{"compound": "Zn2HfO4", "space_group": "C2/m", "system": "Al interstitial (Al_i)", "method": "a hydrogen-like model (on r²SCAN's band mass)", "remark": "a hydrogen-like estimate", "donor ionization energy [eV]": 0.02}
{"compound": "Cu2In2Te3S", "space_group": "C2", "system": "Al interstitial (Al_i)", "method": "a hydrogen-like model (on r²SCAN+rVV10's band mass)", "remark": "a hydrogen-like estimate", "donor ionization energy [eV]": 0.01}
{"compound": "B4C", "space_group": "Cm", "system": "interstitial S", "method": "r²SCAN, against HSE06's band edges", "donor ionization energy [eV]": 3.37, "acceptor ionization energy ΔEA from the valence band edge [eV]": 3.40, "depth of the defect's deepest level from the nearer band edge [eV]": 0.43}
{"compound": "Mg3CdSe4", "space_group": "P-43m", "system": "P on Se's site", "method": "r²SCAN+rVV10, against HSE06's band edges", "donor ionization energy [eV]": 2.49, "acceptor ionization energy ΔEA from the valence band edge [eV]": 1.16, "depth of the defect's deepest level from the nearer band edge [eV]": 1.16}
{"compound": "Ag2HgGeSe3S", "space_group": "Cm", "system": "Ni-on-Ag substitution (Ni_Ag)", "method": "r²SCAN+rVV10, against HSE06's band edges", "donor ionization energy [eV]": 0.21, "depth of the defect's deepest level from the nearer band edge [eV]": 0.21, "defect emission peak energy [eV]": 0.44, "classical capture barrier [eV]": 0.29}
{"compound": "Be2GeSiN4", "space_group": "I-4", "system": "Bi on Si's site", "method": "r²SCAN, against HSE06's band edges", "donor ionization energy [eV]": 1.72, "acceptor ionization energy ΔEA from the valence band edge [eV]": 3.98, "depth of the defect's deepest level from the nearer band edge [eV]": 1.72}
{"compound": "ordered Mg0.25Zn0.75S", "space_group": "P-43m", "system": "In-on-Mg substitution (In_Mg)", "method": "r²SCAN, against HSE06's band edges", "donor ionization energy [eV]": 0.59, "depth of the defect's deepest level from the nearer band edge [eV]": 0.59}
{"compound": "Ba2Si5N8", "space_group": "Pmn21", "system": "interstitial Be", "method": "r²SCAN, against HSE06's band edges", "donor ionization energy [eV]": 1.19, "depth of the defect's deepest level from the nearer band edge [eV]": 1.19}
{"compound": "CuInSnSe4", "space_group": "I-4", "system": "Ag interstitial (Ag_i)", "method": "a hydrogen-like model (on r²SCAN's band mass)", "remark": "a hydrogen-like estimate", "donor ionization energy [eV]": 0.01, "depth of the defect's deepest level from the nearer band edge [eV]": 0.01}
{"compound": "Sn2O3", "space_group": "P21/c", "system": "interstitial H", "method": "r²SCAN+rVV10, against HSE06's band edges", "donor ionization energy [eV]": 0.56, "acceptor ionization energy ΔEA from the valence band edge [eV]": 2.00, "depth of the defect's deepest level from the nearer band edge [eV]": 0.56, "formation energy of interstitial H⁺ with the Fermi level at the valence band maximum [eV]": -0.29}
{"compound": "SrCa2O3", "space_group": "P-3m1", "system": "P interstitial (P_i)", "method": "r²SCAN, against HSE06's band edges", "donor ionization energy [eV]": 2.28, "acceptor ionization energy ΔEA from the valence band edge [eV]": 2.80, "depth of the defect's deepest level from the nearer band edge [eV]": 2.42}
{"compound": "coesite (SiO2)", "system": "Zn interstitial (Zn_i)", "method": "r²SCAN, against HSE06's band edges", "donor ionization energy [eV]": 3.04, "depth of the defect's deepest level from the nearer band edge [eV]": 3.10}